r²SCAN run on Ti2InN in P63/mmc, dilute Pt solute finished: dissolution energy of platinum = -1.71 eV, solution energy of Pt at the solubility limit = 0.00 eV, ΔV per Pt atom = -4.1 Å3
r2SCAN, quasi-harmonic to first order run on Zr3Se in P42/n finished: average linear CTE at 300 K (r2SCAN) = 9.3 ppm/K, mean linear CTE (300–1000 K, r2SCAN) = 9.8 ppm/K, mode-averaged Grüneisen parameter at 300 K calculated with the r²SCAN functional = 1.70, r2SCAN thermal pressure coefficient at 300 K = 3.31 MPa/K
r2SCAN+DMFT at 600 K run on In2Ir2O7 in Fd-3m, double counting: following, kelvin: 600 finished: share of the density of states projected onto magnetic ions at the poorer gap edge in dynamical mean-field theory (0 if there is no gap or a wide band sets it) = 0.00 %
DD-r2SCANH with spin-orbit coupling run on Ca2HgZnSe4 in I-42m finished: calculated electronic band gap = 2.34 eV